Calculated properties

At the r²SCAN+rVV10 with HSE06 band edges level, Cu(111)/WO₃(010) shows a barrier height Φ_Bn of -0.04 eV.

According to r2SCAN, a PbSi₃/HfO₂ gate stack (remark: a learned potential made the glass; this method failed a lab check: effective work function on HfO₂) has a WF_eff of 3.974 eV.

At the r2SCAN level, the Sc₃Si₅–GaN(0001̄) interface shows a specific interfacial energy of 0.65 J m-2.

According to r²SCAN+rVV10 with HSE06 band edges, cubic TiN(100)/orthorhombic BaMgF₄(010) (remark: this method failed a lab check: a barrier's change between two metals on one substrate) has a barrier height Φ_Bn of 1.35 eV and a barrier height Φ_Bp of 8.11 eV.